With HSE06 hybrid DFT, we obtain for Ga on Zr's site in monoclinic ZrO2 in P21/c (charge +1, spin 1, about C1 symmetry, nucleus: O with 1 Ga at 2.13 Å and 2 Zr at 2.28 to 2.36 Å, with the most spin) (remark: a lower, rearranged state exists) a ¹⁷O A_iso of -23.8 MHz, an anisotropic part b of the ¹⁷O hyperfine interaction (A∥ = a_iso + 2b) of -64.5 MHz, an e²qQ/h for ¹⁷O of -14.4 MHz, an asymmetry parameter of the electric-field-gradient (EFG) tensor of 0.28, an integrated spin magnetization in the atom's Voronoi volume of 0.895 electrons and a net s-electron spin within the atom's projector augmented-wave sphere of 0.013 electrons. With rev-vdW-DF2, we obtain for the reaction cyclo[CH2CH2CHCHCH2CHCHCH]* → cyclo[CCH2CH2CHCHCHCH2CH]* + H* on Ir(100) (remark: this method missed its lab check) an ETS − EIS, with the adsorbed reactant as initial state of 0.56 eV. Calculations on the gas-phase dissociation AsMe2(OtBu) → AsMe2 + OtBu with r2SCAN-D4//ωB97X-D3(BJ) (remark: not checked against measurements) yield a bond strength (BDE, 0 K) of 2.91 eV. Calculations on a single Pt adatom on Ru(10-10) with transition-state theory on r2SCAN+rVV10 with PBEsol's prefactor (remark: this method missed its lab check on barriers; the slab's magnetism may be an artefact) yield a surface-diffusion hop rate per path, second-lowest-barrier direction, 25 °C of 6.8e-10 s⁻¹, a surface-diffusion hop rate per path, second-lowest-barrier direction, 100 °C of 1.3e-05 s⁻¹, a surface-diffusion hop rate per path, second-lowest-barrier direction, 250 °C of 1.0 s⁻¹ and a surface-diffusion hop rate per path, second-lowest-barrier direction, 400 °C of 540 s⁻¹. Calculations on CH₃CH₂CHC adsorbed on Al/Cu-terminated θ-CuAl₂ (101) slab with rev-vdW-DF2 yield a Bader net charge Q_ads of -1.41 e, a work function shift on adsorption at 1 adsorbate per 1.41 nm² of -0.29 eV and a highest harmonic wavenumber of the adsorbate of 3013 1/cm. With DFT (PBEsol), we obtain for the band of the Si-O stretch of O bonded to Hf and Si (mixed with the antisymmetric Hf-O stretch of O bonded to Hf and Si; the lower in wavenumber of 2 such; one mode per cell) at the reacting site after the step Hf-O-H* + SiMe3(NMe2) → Hf-O-SiMe3* + HNMe2 (earlier: HfCl4 binds at O-H and loses Cl as HCl, then H2O replaces the grafted group's Cl with OH, releasing HCl (three times)) on hydroxylated (101) face of α-cristobalite SiO₂ with 4.9 OH nm⁻² present as single silanols (1.6 nm² supercell) (remark: not checked against measurements; another conformer than in r2SCAN+rVV10; a dipole slope is far from the other methods'; the product may have lower forms) an absolute IR intensity A per cell (E-field perpendicular to the surface) of 630 km/mol. With ωB97M-V/SMD//B3LYP-D4, we obtain for the aqueous cleavage of the Ge-Ge bond of GeH2-Ge on an edge of a ten-atom cage cut from germanium and capped with H, as on a (100) face (a cluster model of germanium) by water (direct reaction in pure water with 3 more waters included explicitly, no intermediate adduct) (remark: this method missed its lab check; in ωB97M-V/SMD it lies below a neighboring minimum, so is no barrier from that side) a relative free energy of the second transition structure (H transfer) at 25 °C, with the sum of the isolated reactants set to zero of 146.4 kJ mol⁻¹. Calculations on NbAl3 in I4/mmm (D022 structure, under a constant hydrostatic pressure of 8 GPa, in tension along [100], other stresses relaxed, stress and strain counted from the hydrostatic state) with r2SCAN meta-GGA yield a minimum eigenvalue of the acoustic tensor at 10% tensile strain of 68.0 GPa and a minimum eigenvalue of the acoustic tensor at 12.5% tensile strain of 48.9 GPa. Calculations on a C atom (bonded to 1 O at 1.46 Å and 3 Si at 1.82 to 1.93 Å; 2.6 Å from the defect's centre; 0.8 Å into the 4H-SiC from the interface) at N on C's site with added H (charge +2; 0.5 Å into the 4H-SiC from the interface) in a stack of SiO₂ on (112̄0) 4H-SiC with PBEsol ΔSCF on HSE06 geometries (remark: atoms' shifts narrowly missed their lab check; one small model of the interface) yield a XPS binding-energy shift of C 1s from the same atom's defect-free value of 1.30 eV, an initial-state C 1s binding energy shift relative to the same atom in the defect-free structure of 1.33 eV and a ΔEB^final(C 1s), screening term only, vs. the same atom without the defect of -0.03 eV. With r2SCAN meta-GGA, we obtain for an O atom (bonded to 4 Zn; 3.14 Å from the defect) at an O vacancy (charge 0; the missing O was bonded to 1 Ga and 2 Zn; nearest metals Zn at 1.6 Å, Zn at 1.6 Å, Ga at 2.4 Å, Zn at 2.7 Å and Zn at 2.8 Å) in amorphous Ga-Zn oxide (Ga:Zn = 1:5) (remark: not checked against measurements; a learned potential made the glass; with the core hole its sign may differ) an initial-state O 1s binding energy relative to the average for oxygen in the defect-free film of -0.23 eV and a defect-induced initial-state shift in the O 1s binding energy of the same atom of -0.16 eV. With RPBE, we obtain for a single Si adatom on Ti(0001) (remark: the same calculation in r2SCAN+rVV10 missed its lab check on barriers) an E_exch, barrier for swapping with a top-layer atom of 0.928 eV. With r2SCAN on r2SCAN+rVV10 geometries, we obtain for a C atom (bonded to 3 H and Al; C-Al 1.97 Å) of intact adsorbed AlMe2Cl on AlN(101̄0) with one NH₂ on each surface Al atom and one H on each surface N atom (coverage = 1.08/nm2) a ground-state QTAIM charge of C of -0.65 e, a Bader atomic charge q(C) in the core-hole final state, hole charge counted of -1.36 e and an adsorbate's uptake of Bader electrons in response to core ionisation (overstates the charge transfer) of 0.10. Calculations on adsorbed NF₃ on a bare monoclinic HfO₂ (001) surface (molecularly adsorbed at 0.95 per nm²) with rev-vdW-DF2//r2SCAN+rVV10 (remark: not checked against measurements; the surface is metastable, as it has a lower form; at best metastable, as a reacted form is lower in r2SCAN+rVV10) yield an E_ads (negative for stable adsorption) of -0.33 eV. Calculations on an O atom (bonded to 4 In; 3.02 Å from the defect) at an O vacancy holding one H (charge +1; as H on metal; the missing O was bonded to 4 In and 1 Zn; nearest metals Zn at 2.1 Å, In at 2.3 Å, In at 2.3 Å, In at 2.5 Å and In at 2.7 Å) in In-Zn-O in the amorphous phase (In:Zn at. ratio 2:1) with r2SCAN meta-GGA (remark: not checked against measurements; a learned potential made the glass; without the cell's charged background, about 0.2 eV higher per unit of positive charge; with the core hole its sign may differ) yield an initial-state O 1s binding energy relative to the average for oxygen in the defect-free film of 0.51 eV and a defect-induced initial-state shift in the O 1s binding energy of the same atom of 0.08 eV. Calculations on the band of the symmetric Si-C stretch of CH3 bonded to Si (mixed with the Al-O stretch of O bonded to three Al and Si; one mode per cell) at the reacting site after the step SiMe3(NMe2) → SiMe3* + NMe2* on clean α-Al₂O₃(0001) surface (1.4 nm² supercell) with rev-vdW-DF2 (remark: not checked against measurements; other bonds also changed, which the equation doesn't show; the product may have lower forms) yield an absolute IR intensity A per cell (E-field perpendicular to the surface) of 2.7 km/mol. With rev-vdW-DF2, we obtain for the surface reaction CH₃OH_ads → CH₂OH_ads + H_ads on Mo(110) with 3.6 × 10¹⁴ cm⁻² of preadsorbed PF₃ (1.12 nm² surface supercell) (remark: this method missed its lab check on clean surfaces' barriers; any barrier to entering the layer is left out) an energy of the activated complex relative to the reactant in the gas phase of -0.43 eV.